With rev-vdW-DF2, we obtain for the reaction AlH2(iPr-amd)* → AlH2* + iPr-amd* on Al/Co-terminated CoAl(110) (iPr-amd: N,N'-diisopropylacetamidinate) (remark: this method puts whole depositions too far uphill) an energy change of the surface reaction, each species adsorbed on its own of 1.14 eV. Calculations on InP (F-43m) with Si on 3.7% of the In sites (7.3×10²⁰ cm⁻³) (periodic array of neutral dopants, at the undoped r2SCAN+rVV10 lattice, no spin-orbit coupling) with r²SCAN (remark: not checked against measurements) yield a VBM shift upon doping, with host-core alignment of -0.058 eV, a Bloch character retained by the valence band edge of 95 %, a VBM weight on Si of 0.3 %, a conduction-band shift ΔEc relative to the undoped crystal, aligned at the host cores of -0.201 eV, an unfolded spectral weight of the conduction band minimum of 81 % and a fraction of the conduction band edge state on silicon of 5.3 %. With r2SCAN + T-matrix and Boltzmann transport, we obtain for Er on Si's site in 3C-SiC in F-43m (charge -1, no free-carrier scattering, 1e20 defects/cm³) (remark: this method missed its lab check on dopants that give free carriers; the defect's scattering is probably a little low) an average rate of phonon scattering by defects at 2 THz from bond-stiffness changes alone of 0.34 ns⁻¹, an average rate of phonon scattering by defects at 3 THz from bond-stiffness changes alone of 2.1 ns⁻¹, an average rate of phonon scattering by defects at 4 THz from bond-stiffness changes alone of 9.5 ns⁻¹, an average rate of phonon scattering by defects at 6 THz from bond-stiffness changes alone of 190 ns⁻¹, an average rate of phonon scattering by defects at 8 THz from bond-stiffness changes alone of 160 ns⁻¹ and an average rate of phonon scattering by defects at 12 THz from bond-stiffness changes alone of 41 ns⁻¹. Calculations on a free-standing (110) film of 4 cation layers cut from rutile (P42/mnm) TiO2 (2×1 cell, with 2 HF taken up on each face per 38 Å² cell) with r2SCAN+rVV10 (remark: not checked against measurements) yield a surface stress σs parallel to the 5.90 Å side of the cell (+ tensile, − compressive) of 0.14 N/m, a surface stress in the in-plane direction orthogonal to the 5.90 Å edge of the surface cell (positive values tensile) of 0.85 N/m and a magnitude of the shear component of the surface stress along the 5.90 Å axis of 0.00 N/m. Calculations on the first transition state in the aqueous cleavage of the Si-N bond of Si(SiH3)(NH2)2-NHSiH3 (a cluster model of silicon-rich nitride) by HF with H3O⁺ (3 further explicit waters, etchant at 1 mol/L, its parts already together, associative path; at this point: Si-F forms) with B3LYP-D4/C-PCM yield a Si–N distance to the leaving group of 1.721 Å, an unsigned wavenumber of the imaginary mode of 80 cm-1, a forming Si–F bond distance of 2.335 Å and an entering group–reaction centre–leaving group angle of 178 degrees. With optB88-vdW//rev-vdW-DF2, we obtain for Zn–Cl bond scission of ZnCl* to Zn* + Cl* over Ni(111) (remark: this method puts whole depositions too far uphill) an energy change of the surface reaction, each species adsorbed on its own of -0.19 eV. Calculations on hydroxylated m-HfO2(001) [7.6 bridging OH nm⁻², 5.7 OH nm⁻² → Br] (lateral cell area of 1.05 nm²) with r2SCAN+rVV10 yield a highest occupied energy level in the top half of the slab with respect to vacuum of -7.18 eV and a LUMO energy of the top half of the slab with respect to the vacuum level of -3.80 eV. With PBEsol, we obtain for Rh4 adsorbed on single-layer 1T-PtSe2 (lowest-energy geometry found, no chemical reaction with the support) (remark: the same calculation in r2SCAN+rVV10 missed its lab check; rests on an intact structure that is metastable against reacting with the surface) a per-atom dissociation energy of the supported cluster into isolated adatoms of 0.68 eV, an energy required to detach a single atom from the cluster onto the bare surface as an isolated adatom of 1.47 eV, a ΔE per atom relative to bulk metal of 2.13 eV and an energy released per atom on forming the adsorbed cluster from free gas-phase atoms (positive if exothermic) of 4.55 eV. Calculations on the gas-phase reaction CaI2 → CaI + I with a collision-limit estimate on ωB97M(2)//PBE0-D3(BJ) (remark: not checked against measurements) yield a log10 k∞ (s⁻¹), upper bound, 200 °C of -21.9, a log10 k∞ (s⁻¹), upper bound, 300 °C of -15.2 and a log10 k∞ (s⁻¹), upper bound, 400 °C of -10.5. Calculations on (1,3-cyclohexadiene)(p-cymene)ruthenium adsorbed on Cu2O(100) with 5.6 bridging OH/nm² (model of native copper oxide) (lateral cell area: 1.43 nm²) with r2SCAN+rVV10 (remark: crowded by its periodic images) yield a supercell dipole moment change due to adsorption, positive when the positive end points to the vacuum of 0.33 e Å, a shift in the adsorption energy due to zero-point vibrations of 0.01 eV and a molar entropy of adsorption (harmonic) at 250 °C and 1 bar of -198 J/(mol K). Calculations on an O atom (bonded to 3 In and 1 Ga; 3.75 Å from the defect) at interstitial H (charge -1; as a hydroxyl; nearest metals Zn at 2.4 Å, Ga at 2.4 Å, Zn at 2.7 Å, In at 3.1 Å and In at 3.3 Å) in InGaZnO4 (amorphous) with LAK on r2SCAN geometries (remark: such values missed their lab check; a learned potential made the glass; metals trap two of the electrons, and in HSE06 such forms are almost never as stable as charge +1; includes a lasting rearrangement of the glass) yield a NQCC C_Q for ¹⁷O of 4.03 MHz. Calculations on a vacancy of As next to a vacancy of Ga in CuAu-I ordered InGaAs2 in P-4m2 (In and Ga in alternate (001) planes (the real alloy is mostly random), charge -2) with r²SCAN (remark: such values missed their lab check, which had only other elements; one k-point can split like atoms by about 0.3 eV) yield an initial-state In 3d BE shift vs. the perfect crystal (avg. of 2 atoms, 2.8 Å from defect center) of 0.00 eV, an initial-state Ga 2p core-level binding energy shift relative to the pristine crystal for an atom 3.7 Å from the defect center of 0.20 eV, an initial-state Ga 2p BE shift vs. the perfect crystal (avg. of 2 atoms, 4.2 Å from defect center) of -0.63 eV, an initial-state In 3d BE shift vs. the perfect crystal (avg. of 2 atoms, 4.2 Å from defect center) of -0.48 eV, an initial-state In 3d BE shift vs. the perfect crystal (avg. of 2 atoms, 4.3 Å from defect center) of -0.63 eV and an initial-state In 3d BE shift vs. the perfect crystal (avg. of 2 atoms, 5.1 Å from defect center) of -0.53 eV. Calculations on the splitting of surface-bound NO into adsorbed nitrogen and oxygen atoms on Al-terminated RuAl(100) with r2SCAN+rVV10//rev-vdW-DF2 (remark: the same calculation in rev-vdW-DF2 missed its lab check) yield a forward barrier Ea,fwd, referenced to the adsorbed reactant of 0.05 eV. With optB88-vdW//rev-vdW-DF2, we obtain for SiF3CH3(ads) on CoSi2(111) with Si termination (remark: the same calculation in rev-vdW-DF2 missed its lab check) an adsorption energy E_ads (negative = bound) of -0.36 eV and a formation energy relative to CH4(g), SiH4(g), HF(g) and H2(g) of -4.38 eV. With transition-state theory on HSE06-D3(BJ)//r2SCAN+rVV10, we obtain for the reaction O-[C6H15Si]* + MoCl5 → O-MoCl4* + [C6H15Si]Cl at a full inhibitor layer of butyl(dimethylamino)dimethylsilane (bound by SiMe2(nBu)(NMe2) + H* → SiC6H15* + C2H7N; 2.1 per nm²) on a-SiO2 (4.1 OH/nm²) (1.45 nm² periodic slab, gas held at 10 Pa) (remark: not checked against measurements; an unconfirmed saddle; one patch of a glass that a learned potential made; the slab has a lower form; with estimated vibrations) a log10 of the rate constant from the adsorbed state in s⁻¹ at 400 °C of -6.5. Calculations on Y dopant on the Hf site at the 180° (010) domain wall in orthorhombic Pca2_1 HfO2 (with the tetragonal pattern reversed and the polar layers in register, which is locally Pbca, at +1% biaxial strain across the polar axis, charge -1, defect at (0, 0, 0) of the non-polar parent's cell, one defect per 53 Å² of wall, wall moving with oxygen crossing the cation plane) with HSE06 on r2SCAN+rVV10 geometries (remark: not checked against measurements; uncorrected for its images' field, which can attract the wall) yield a barrier to the wall stepping through the defect in the more favorable direction of 1.079 eV, an Ea for the wall step through the defect, harder direction of 1.087 eV, an overall barrier to wall passage through the defect, lower-barrier direction of 1.079 eV and an overall migration barrier of the domain wall past the defect in the harder direction of 1.087 eV.